compound & symmetry & case & theory & remark & ionization potential [eV] \\
\hline
Pb3 Se3 Sn1 Te1(1 1 0) surface & P4mm & slab thickness = 9.4 Å & WC & - & 4.14 \\
Se4 Sn1 Zr1 & Cmc2$_{1}$ & nanosheet, 3-layer & DFT (LDA) & - & 5.05 \\
cubic BaF2 & Fm-3m & (110) surface, 4.3 Å film & DFT-HSE06 & - & 8.26 \\
Cl1 Lu1 Mo1 O4(0 1 0) surface & P-1 & slab thickness = 11.9 Å & mTASK & - & 8.66 \\
Al1 As1 Ga1 N1(1 0 0) surface & Pmn2$_{1}$ & slab thickness = 8.7 Å & PBEsol+D3 & - & 5.13 \\
Ni1 S4 Zr2(0 1 0) surface & Cm & slab thickness = 9.1 Å & r2SCAN+rVV10 & - & 4.82 \\
Al1 H6 Li1 Rb2(1 1 0) surface & Fm-3m & slab thickness = 5.6 Å & DFT-PBEsol & - & 4.12 \\
Bi1 Cl1 O2 Sr1(0 1 0) surface & P2$_{1}$/m & slab thickness = 8.4 Å & DFT-r2SCAN & - & 5.73 \\
Hf3 S8 Ti1 & R-3m & nanosheet, 3-layer & r2SCAN+D3(BJ) & - & 6.54 \\
Co1 P1 Te1(0 1 0) surface & P2$_{1}$/c & slab thickness = 5.8 Å & DFT (LDA) & - & 4.97 \\
silver astatide(1 1 0) surface & F-43m & slab thickness = 7.0 Å & DFT-HSE06 & - & 5.91 \\
lutetium niobate(1 1 0) surface & C2/m & slab thickness = 11.3 Å & r2SCAN+D3(BJ)-ATM+SOC & - & 6.81 \\
Hg1 Se1 Te1 Zn1(1 0 0) surface & Pmn2$_{1}$ & slab thickness = 8.5 Å & N12-SX & doubtful: this k-mesh is coarse for a metal & 5.52 \\
Hf2 S1 Se3 & P2/m & nanosheet, 2-layer & rVV10 & - & 5.79 \\
K2TlCl3 & Immm & (001) surface, 20.0 Å film & HISS & - & 5.96 \\
As3 Ga2 In3 Sb2(0 1 0) surface & Imm2 & slab thickness = 8.7 Å & DFT-r2SCAN & - & 4.66 \\
LuYO4 & Cm & (010) surface, 5.4 Å film & DFT-HSE06 & - & 4.69 \\
copper(II) hexafluorozirconate(1 0 0) surface & C2/m & slab thickness = 8.6 Å & PBEsol+U & - & 7.76 \\
Mg2 Se1 Te1(11-20) surface & P3m1 & slab thickness = 8.8 Å & HISS & - & 6.79 \\
Be1 C1 N2 & - & thin (100)-oriented layer, approximately 9 Å thick, indexed in the ordered unit cell, with Ge on the outermost C sites & DFT-HSE06 & - & 5.32 \\
germanium monosulfide & - & Al-on-Ge substitution in a sheet, sublattice concentration 1/16 & DFT-PBEsol & doubtful & 4.67 \\
Al1 Ge2 In1 Sr1(11-20) surface & P3m1 & slab thickness = 8.7 Å & DFT-PBEsol & - & 3.64 \\
At3 Sb1 & R-3 & nanosheet, 3-layer & v2-sregTM & - & 5.75 \\
ZrPtSSe3 & Pm & sheet, 2 layers & MS1 & doubtful & 5.36 \\